According to PET-OMAD-S (machine-learned potential), W2NbTa in C2/m, no. 12 (ordering with C2/m symmetry, 44% of pairs unlike) has an average volume per atom of 16.5 A^3/atom.
According to GGA-PBE, orthorhombic lanthanum orthotantalate (biaxially strained by -1.5% in the (001) plane) (remark: doubtful) has a reciprocal of the direction-averaged inverse hole effective mass of 2.442 m₀.
At the GGA-PBE level, FeSrO2 in P4/mmm, no. 123 (in the CaFeO2 lattice) shows a nearest-neighbor distance averaged over all atoms of 2.074 Å and a ⟨d_NN⟩ (Sr site, 8-fold coordination) of 2.509 Å.
According to HSE06@PBE, GeSi5C6 in P3m1, no. 156 (in the SnSi5C6 lattice) has a computed electronic band gap of 2.67 eV.